{"compound": "α-quartz silica", "system": "C-on-Si substitution adjacent to a Ge-on-Si substitution (C_Si–Ge_Si), charge +1, spin 1/2, about C1 symmetry, nucleus: O with 1 Si at 1.66 Å, with the most spin", "method": "HSE06", "principal component of A(¹⁷O) with the smallest absolute value [MHz]": 95.1, "¹⁷O principal hyperfine coupling constant (middle by magnitude) [MHz]": 96.8, "principal component of A(¹⁷O) with the largest absolute value [MHz]": -308, "core spin-polarisation contribution to A_iso(¹⁷O) [MHz]": 112}
{"compound": "pair of neutral Xe and Pb atoms in vacuum", "system": "lowest-lying state found, measured from the free-atom dissociation limit", "method": "scalar-relativistic PBE0", "remark": "not checked against measurements", "interatomic potential energy U(r) at r = 0.9 Å [eV]": 613.4, "interatomic potential energy U(r) at r = 1 Å [eV]": 392.2, "interatomic potential energy U(r) at r = 1.1 Å [eV]": 255.1}
{"compound": "gas-phase EI fragmentation TiHCl2 + e⁻ → [TiHCl]⁺ + Cl + 2e⁻", "method": "ωB97M-V//ωB97X-D3(BJ)", "remark": "not checked against measurements", "reaction threshold energy from thermochemistry at 0 K [eV]": 12.39}
{"compound": "pair of neutral B and V atoms in vacuum", "system": "unrestricted formalism, lowest electronic state obtained", "method": "scalar-relativistic r²SCAN", "⟨S²⟩ at 0.8 Å": 1.00, "⟨S²⟩ at 0.9 Å": 2.02, "⟨S²⟩ at 1 Å": 2.02, "⟨S²⟩ at 1.1 Å": 2.02, "⟨S²⟩ at 1.2 Å": 2.02, "⟨S²⟩ at 1.3 Å": 2.02}
{"compound": "Mo(110) slab, initially bare, with N surface coverage of 4.8 atoms per square nanometre", "system": "reaction NH3(g) → N(surface) + 3/2 H2(g), simulation cell with a 0.84 nm² cross-section parallel to the surface", "method": "RPBE//r²SCAN+rVV10", "remark": "r2SCAN+rVV10 missed its lab check", "mean energy change of the reaction on going from zero to this coverage [eV]": -0.62}
{"compound": "step in which adsorbed CCHCH2CCCH2CH2CHO and adsorbed O react to give adsorbed CCHCH2CCCH2CH2CO and adsorbed OH on Ir(211)", "method": "rev-vdW-DF2", "stretched C-H bond length in the TS geometry (bond breaking) [angstrom]": 1.37, "H-O separation at the saddle point for the nascent bond [angstrom]": 1.28, "TS imaginary mode frequency with a frozen slab (absolute value) [cm-1]": 1393, "total net Bader charge of the adsorbed species in the TS geometry [e]": -1.48, "zero-point energy correction to the forward activation energy [eV]": -0.15}
{"compound": "second intermediate in the aqueous cleavage of the Hf-O bond of Hf(OH)3-OTi(OH)3 (a cluster model of doped or mixed HfO2) by H2O2 (keeping its O-O bond)", "system": "3 further explicit waters, etchant at 1 mol/L, a path on which the metal first binds the new group; at this point: with the bond whole and a new group other than water on the metal", "method": "ωB97M-V/SMD//B3LYP-D4", "Wiberg bond index of the Hf–O bond to the leaving group": 0.39, "IAO partial charge of the central Hf [e]": 1.70, "IAO atomic charge on the departing O atom [e]": -0.79}
{"compound": "nitrogen incorporated in place of oxygen in a low-density amorphous InGaZnO4 network (mass density 5.53 g/cm³)", "system": "charge +1, as N bonded to an O, with O bonded to In at 2.10 Å, Zn at 2.11 Å, and N bonded to Ga at 1.95 Å, Zn at 2.03 Å, In at 2.28 Å", "method": "r2SCAN", "remark": "a learned potential made the glass", "r(O–N) [angstrom]": 1.533, "highest harmonic wavenumber of the defect with the host atoms frozen [cm-1]": 735, "q_Bader of that O [e]": -0.89, "q_Bader of that N [e]": -0.88}
{"compound": "B2 ScCd", "space_group": "Pm-3m", "method": "PBEsol + Boltzmann transport with electron-phonon scattering", "remark": "the same calculation in r2SCAN missed its lab check", "intrinsic (phonon-limited) resistivity ρ at 295 K [μΩ·cm]": 21.2, "phonon-limited electron mean free path at 295 K, calculated as ρλ divided by the phonon-limited resistivity [nm]": 5.32}
{"compound": "adsorbate-free wurtzite ZnO(10-10)", "system": "reaction ZnCl2(py)2* + 2 H* (on O) → Zn vacancy holding 2 H + ZnCl2(py)2(g) (py = pyridine) at a top Zn atom (originally bonded to 3 O), simulation cell with a 1.34 nm² cross-section parallel to the surface", "method": "r²SCAN+rVV10", "remark": "not checked against measurements; a state may be metastable", "desorption energy (E_des) of the etch product [eV]": 3.26}
{"compound": "3C-silicon carbide", "space_group": "F-43m", "system": "C vacancy defect adjacent to a Si vacancy defect (Vac_C–Vac_Si), 3C polytype, charge +1, spin 3/2, about C3v symmetry, nucleus: Si with 4 C at 1.84 to 1.89 Å, 1.84 Å from the atom with the most spin, mean of 6 alike", "method": "HSE06", "remark": "a state with opposed spins is lower; not HSE06's ground state; the isotropic part lacks core polarization", "²⁹Si isotropic hyperfine coupling constant [MHz]": 10.9, "²⁹Si anisotropic hyperfine parameter b (with A∥ = a + 2b) [MHz]": 0.21}
{"compound": "HfZrO4", "space_group": "Pc", "system": "interstitial N, polar orthorhombic phase, Hf and Zr in alternate (001) planes, charge +1, C1 symmetry, local vibrational mode: the only one", "method": "RPBE at r²SCAN's lattice", "remark": "its lab check passed, but had no case like this", "harmonic wavenumber [cm-1]": 990}
{"compound": "PH3 adsorbed on bare NiAl(110)", "system": "coverage 1.08 per nm², intact", "method": "vdW-DF2", "shortest P(adsorbate)-Ni(surface) bond length [angstrom]": 2.25}
{"compound": "amorphous Ga-Zn oxide (Ga:Zn = 1:5)", "system": "Zn atom (neighbours O at 1.96, 1.97, 1.98 and 2.05 Å; H at 1.84 Å; nearest metal Zn at 2.89 Å; 1.84 Å from the defect) at interstitial H (charge 0; as H on metal; nearest metals Zn at 1.8 Å, Zn at 1.8 Å, Zn at 2.7 Å, Zn at 2.9 Å and Zn at 2.9 Å)", "method": "HSE06 on r²SCAN geometries", "remark": "a learned potential made the glass; the isotropic part lacks core polarization; this form is never the stable one in HSE06", "⁶⁷Zn Fermi contact coupling constant [MHz]": -46.7, "⁶⁷Zn hyperfine coupling A_xx (smallest-magnitude principal value) [MHz]": -31.7, "principal value of A(⁶⁷Zn) with the second-largest magnitude [MHz]": -53.5, "principal ⁶⁷Zn hyperfine coupling constant of largest magnitude [MHz]": -55.0}
{"compound": "SiGe:Bi (F-43m, N_Bi = 8.7×10²⁰ cm⁻³, 3.7% of Ge sites)", "system": "ordered alloy, periodic dopants in charge state q = 0, undoped lattice parameters from r2SCAN, w/o SOC", "method": "TASK on r²SCAN geometries", "remark": "the same calculation in HSE06 missed its lab check", "calculated bandgap shift of the undoped host with the same number of added electrons and a uniform compensating background [eV]": -0.029, "conductivity effective mass of the undoped host with an equal electron concentration in jellium [m₀]": 0.359, "unscreened ω_p of the jellium-compensated pristine host at equal electron concentration [eV]": 1.82}
{"compound": "Si(111), with one OH on each top Si atom", "system": "Hf atom (in Cl3Hf; bonded to 3 Cl, and to 3 O of the surface) of the adsorbed product of the step O-H* + HfCl4 → O-HfCl3* + HCl, coverage 0.87 per nm²", "method": "PBEsol ΔSCF on r²SCAN+rVV10 geometries", "remark": "its lab check passed, but had no case like this; an idealized termination; its calibration, in a metal, may not carry over; the product may have lower forms; less sure, as electrons probably drifted into a level that the hole pulls down; less sure for a transition metal in a compound", "Hf 4f7/2 XPS peak position on a binding-energy scale zeroed at the adsorbate-free surface's vacuum level and calibrated with one measured line [eV]": 20.94}
{"compound": "the aqueous equilibrium [TiO(HPO4)(H2O)4] + H3PO4 ⇌ [TiO(H2PO4)2(H2O)3] + H2O", "system": "ligand, in any protonation state: phosphate", "method": "PBE0-D3(BJ)/SMD//B3LYP-D4 with 12 explicit outer waters", "remark": "not checked against measurements, and ωB97M-V/SMD's mean absolute error on binding constants is 1.8 log units", "decadic logarithm of K_eq at 25 °C": 2.7}
{"compound": "reaction 1/4 [CuCl]4(g) + 1/2 H2(g) → Cu(s) + HCl(g)", "method": "ωB97M(2) with measured sublimation enthalpies", "remark": "the same calculation in ωB97M-V missed its lab check", "reaction enthalpy at 298 K [eV]": 0.22}
{"compound": "gaseous InCl3(py)⁻", "system": "doublet, anion of: trichloro(pyridine)indium", "method": "ωB97X-D3(BJ)", "ZPE [eV]": 2.472}
{"compound": "gaseous LaCl2", "system": "name: lanthanum dichloride", "method": "r²SCAN-D4//ωB97X-D3(BJ)", "remark": "not checked against measurements", "adiabatic ionization energy [eV]": 5.93, "electron affinity at the fixed neutral geometry [eV]": 0.92, "adiabatic electron affinity (AEA) [eV]": 1.19, "anion VDE [eV]": 1.27}
{"compound": "free-standing (001) slab of polar orthorhombic (Pca21) ZrO2 with 6 cation layers", "system": "polar c axis, 1×2 supercell, 3 F⁻ adsorbed on the positive surface and as many O replaced by F on the negative surface per 53 Å² cell", "method": "one-shot HSE06 on r²SCAN+rVV10 orbitals and geometries", "remark": "not checked against measurements", "total energy of the corresponding bulk phase relative to the bulk m-phase (P21/c) [meV per cation]": 62.4}
{"compound": "clean platinum (111) versus OH-terminated amorphous SiO2 (4.1 OH/nm²)", "system": "initial uptake of HfCl4 after the inhibitor acetylacetone (enol) (100 Pa; a full layer wherever it stays), under 10 Pa of precursor", "method": "transition-state theory on optB88-vdW//r²SCAN+rVV10 (no better than guessing on published processes)", "remark": "r2SCAN+rVV10 missed its lab check on sticking probabilities; first steps on ideal surfaces, not a film's selectivity; one patch of a glass that a learned potential made; the slab has a lower form; this approach missed its lab check on selectivity", "log10 of the uptake rate ratio of Pt(111) to SiO2 at 150 °C": -0.6, "log10 of the uptake rate ratio of Pt(111) to SiO2 at 250 °C": -1.2, "log10 of the uptake rate ratio of Pt(111) to SiO2 at 350 °C": -1.6}
{"compound": "amorphous Si3N4 (NH2: 4.3 nm⁻², NH: 4.3 nm⁻²)", "system": "Hf atom (in C6H18HfN3; bonded to 3 N, and to 2 N of the surface) of the adsorbed product of the step N-H* + Hf(NMe2)4 → N-Hf(NMe2)3* + HNMe2, coverage 0.86 × 10¹⁴ cm⁻²", "method": "HSE06 ΔSCF on r²SCAN+rVV10 geometries", "remark": "its lab check passed, but had no case like this; one small patch, and a learned potential made the glass; the surface is metastable, as it has a lower form; its calibration, in a metal, may not carry over; the product may have lower forms; less sure for a transition metal in a compound", "Hf 4f7/2 XPS peak position on a binding-energy scale zeroed at the adsorbate-free surface's vacuum level and calibrated with one measured line [eV]": 19.76}
{"compound": "intermediate species in Hf–O bond rupture via HBr attack on Hf(OH)3-OHf(OH)3 (a molecular model of HfO2) in aqueous medium", "system": "3 further explicit waters, etchant at 1 mol/L, its parts already together, a path on which the metal first binds the new group; at this point: with the bond whole and a new group other than water on the metal", "method": "B3LYP-D4/C-PCM", "Hf(central)–O(leaving) bond length [angstrom]": 2.193, "length of the new Hf-Br bond [angstrom]": 2.784, "angle between the newly formed bond and the leaving-group bond [°]": 85}